Simulation summary

formula & space group & case & method & result \\
\hline
Zn2(NH3)Se2 & Pmn21 & As on Se's site & the study of a defect in HSE06 (with r2SCAN+rVV10's lattice and size correction) & donor level below the CBM (HSE06) 2.25 eV; defect acceptor charge transition level (CTL) relative to EV from the HSE06 hybrid functional 0.84 eV; distance of the deepest charge transition level from the closer band edge, calculated with HSE06 0.84 eV \\
trigonal Na2BaTe2 & P-3m1 & Sb on the Te site (SbTe) & the study of a defect in HSE06 (with r2SCAN's lattice and size correction) & donor level below the CBM (HSE06) 2.75 eV; defect acceptor charge transition level (CTL) relative to EV from the HSE06 hybrid functional 1.22 eV; distance of the deepest charge transition level from the closer band edge, calculated with HSE06 1.22 eV \\
cubic ordered BeSe0.25S0.75 & P-43m & P on the S site (PS) & the study of a defect in HSE06 (with r2SCAN+rVV10's lattice and size correction) & donor level below the CBM (HSE06) 3.35 eV; defect acceptor charge transition level (CTL) relative to EV from the HSE06 hybrid functional 1.21 eV; distance of the deepest charge transition level from the closer band edge, calculated with HSE06 1.21 eV \\
trigonal Cd2Sn2TeI6 & P-3m1 & interstitial H atom (H_i) & the study of a defect in HSE06 (with r2SCAN+rVV10's lattice and size correction) & donor level below the CBM (HSE06) 1.17 eV; defect acceptor charge transition level (CTL) relative to EV from the HSE06 hybrid functional 0.28 eV; distance of the deepest charge transition level from the closer band edge, calculated with HSE06 0.28 eV; formation energy of interstitial H⁺ at the valence band maximum (HSE06, relative to H2 gas) 1.70 eV \\